Simulation summary

[B3LYP] Cs6BiSbTe6 (R3m) (remark: doubtful: it includes the strain energy of another functional's geometry): E_mix (ref. Cs3SbTe3 and Cs3BiTe3, both R3m) = 0.246 meV atom⁻¹